Ba<sub>3</sub>ZnO<sub>4</sub> [No. 62] / hybrid DFT (HSE06) / theoretical least direct gap: 4.42 eV / theoretical band gap with spin-orbit coupling: 4.41 eV
tetragonal calcium metasilicate perovskite [No. 140] / hybrid DFT (HSE06) / theoretical band gap: 6.05 eV
Pb<sub>3</sub>ZrTi<sub>2</sub>O<sub>9</sub> [No. 25], Mn-for-Zr substitution (Mn<sub>Zr</sub>) / the study of a defect (r2SCAN, against HSE06's band edges) / defect's formation energy in mid-gap, under the growth that favours it: 0.26 eV
AgZn<sub>3</sub>GaS<sub>5</sub>(101) surface [No. 20] / DFT (r2SCAN) / surface energy: 0.48 J/m²
Ni<sub>2</sub>Sn(11-24) surface [No. 194], NM calculation / DFT (r2SCAN) / surface energy: 1.24 J/m²
MnTh4O4Se5 [C2/m] / DFT (r2SCAN) / shear modulus: 36 GPa / Young's modulus: 88 GPa
strontium pyroarsenate(110) surface [No. 12] / G0W0 from r2SCAN, with the vacuum from r2SCAN / electron affinity by G0W0 at the most stable face: 1.10 eV / ionisation energy by G0W0 at the most stable face: 7.99 eV
Ta2Cr2C3 [R-3m], (0001) surface / DFT (r2SCAN) (remark: on (0001), with the saddle 0.07 eV below the gas) / barrier to splitting gaseous H2O in r2SCAN: 0.00 eV